DFT results

TaNbCN (P-6m2) by SevenNet-0 (machine-learned potential) → heat of formation -0.58 eV/atom
Ag2ZnPbSe4 (I-4), with the lattice vectors of Ag2ZnGeSe4 by HSE06 → computed Eg 0.30 eV
B5P2AsSb2 (C2) by PET-OMat-S (machine-learned potential) → heat of formation 0.04 eV/atom
Ir5LiAl4 (P4/mmm) by PET-MAD-S 1.6 (machine-learned potential) → K0 197 GPa